Computed values

Hf3Zr3N2 (R32), at 6 GPa | N12 | atomic volume 16.5 Å³ per atom
Ca2BiI (No. 166) | HSE | atomic volume 36.3 Å³ per atom